formula  space group  case  functional  remark  result
paramontroseite VO2  Pnma  Rh substituting for V, 1 in 8  SOGGA  doubtful: it includes the strain energy of another functional's geometry  substitutional energy 4.33 eV
TaCo$_2$Ni  #119  -  vdW-DF-cx  -  net magnetization 0.34 μB/atom
SrGe2O5  P-1  -  HSE06  -  median photon energy hν for optical transitions 11.76 eV
Ta3NbW2C3  P3m1  neutral Ta interstitial, 36-atom cell, from the pure elements  PET-OMAD-S (machine-learned potential)  -  energy of formation 8.24 eV
Fe$_2$Co$_2$Ni (11-20)  #160  thickness t = 6.2 Å  AM05  -  DOS within ~0.2 eV of E$_F$ 1.150 states/eV per atom; spin polarisation near the Fermi level -68.34 %; highest spin moment of any atom 3.089 μB
MgIn2Se4  P-42m  neutral In-on-Mg antisite, 28-atom cell  r2SCAN  -  average outward displacement of the defect's nearest neighbors 0.040 Å; greatest distance moved by any host atom 0.044 Å
MgZnSn$_3$O$_8$  #8  V$_\text{Sn}^{×}$ (site 1 of 2), 26-atom supercell, referenced to the pure elements  PBEsol  -  energy of formation 10.29 eV
Ba$_3$LaAg$_4$  #123  Ba$_\text{La}^{×}$, 32-atom supercell, referenced to the pure elements  PET-OMAD-S (machine-learned potential)  -  energy of formation 0.56 eV
Mg$_2$PdBi  #123  Pd$_\text{Bi}^{×}$, 32-atom supercell, referenced to the pure elements  PBEsol  doubtful  energy of formation -0.88 eV
VPt$_4$Ni$_3$  #139  H$_\text{i}^{×}$, 32-atom supercell  HSE06  -  DOS within ~0.4 eV of E$_F$ 0.285 states/eV per atom; spin polarisation near the Fermi level -11.69 %; highest spin moment of any atom 1.373 μB
CdSn$_3$Te$_4$ (110)  #123  thickness t = 15.5 Å  r2SCAN  doubtful: the k-mesh, or the interpolation on it, may be too coarse  DOS within ~0.2 eV of E$_F$ 0.139 states/eV per atom
PtOF$_2$  #29  freestanding sheet, 1 ML  GAM  -  calculated E$_g$ (direct) 0.703 eV
La$_3$RhIn$_3$Sn$_2$ (10-10)  #189  thickness t = 19.9 Å  PBEsol  -  E$_{vac}$ − E$_F$ 3.25 eV
La$_3$PdSn$_3$Ge$_2$  #157  V$_\text{Sn}^{×}$, 27-atom supercell  HSE06  -  DOS within ~0.4 eV of E$_F$ 0.417 states/eV per atom
SrAuP (11-20)  #187  thickness t = 4.3 Å  vdW-DF2  -  electron affinity (EA) 2.48 eV
Hf3Fe2Cu  P4/mmm  (110) surface, 6.6 Å film  r2SCAN+rVV10  -  E$_{vac}$ − E$_F$ 4.30 eV
SrCaMg4As2P2  Cmmm  -  TPSS  -  formation energy per atom -0.87 eV per atom
Al7P6As  R3m  neutral Al vacancy (site 7 of 7), 56-atom cell  r2SCAN  -  average outward displacement of the defect's nearest neighbors 0.050 Å; greatest distance moved by any host atom 0.074 Å
Mg$_2$VIn$_3$S$_8$  #166  v$_\text{S}^{×}$ (next to 2 In, 1 Mg and 1 V), 28-atom supercell  r2SCAN  -  average outward displacement of the defect's nearest neighbors 0.594 Å; greatest distance moved by any host atom 1.696 Å
Sc4P2SbAsO16  Immm  -  PBEsol  -  calculated band gap 0.84 eV
Sr$_3$YAu$_4$Al$_4$  #6  -  PBEsol  -  calculated band gap 0.00 eV
LiTlHgTe$_2$  #12  -  rev-vdW-DF2  -  calculated E$_g$ (direct) 0.716 eV
ScZrZn$_2$  #123  Sc$_\text{Zn}^{×}$, 32-atom supercell  HSE06  -  DOS within ~0.4 eV of E$_F$ 0.582 states/eV per atom
Bi$_2$OS$_2$  #36  V$_\text{S}^{×}$ (9-fold site), 30-atom supercell, referenced to the pure elements  r2SCAN  -  energy of formation 2.30 eV
Cu4Al  P213  -  TM  -  DOS within ~0.4 eV of E$_F$ 0.310 states/eV per atom
Cl4F2K2Ru  C2/m, monoclinic  Cs at the K position, on 1 of 8 sublattice sites  PBEsol  -  cell length a 11.22 Å; cell length b 6.975 Å; lattice constant c 6.920 Å; mean nearest-neighbor distance d$_{NN}$ of the dopant site 2.949 Å; relative variation of the volume per atom 3.214 %
LaYCu$_2$Si$_2$ (11-20)  #164  thickness t = 4.1 Å  HSE06  doubtful: the cells may differ in a second way, such as a distortion that only some of them made, so their differences needn't come from the stated change  DOS within ~0.2 eV of E$_F$ 0.310 states/eV per atom
CaO8P2Ti  C2/m, monoclinic  neutral interstitial P, 36-site supercell  optB88-vdW+U  -  total spin magnetic moment of the cell 1 μB; highest spin moment of any atom 0.935 μB
ScZrP$_2$ (11-20)  #166  thickness t = 9.2 Å  r2SCAN  -  DOS within ~0.2 eV of E$_F$ 0.317 states/eV per atom
TiNiCo$_6$  #225  -  MACE-MPA-0 (machine-learned potential)  -  mean atomic volume 11.3 Å3/atom
Nb$_2$Co$_2$Al  #12  -  PBEsol+DMFT  -  largest persistent d-electron local moment in the paramagnet 0.135 μB; largest instantaneous d-shell magnetic moment 1.742 μB; mass enhancement m*/m 1.227
Mg$_2$CuInS$_4$ (100)  #121  thickness t = 11.2 Å  r2SCAN+D4  -  VBM depth below vacuum 5.13 eV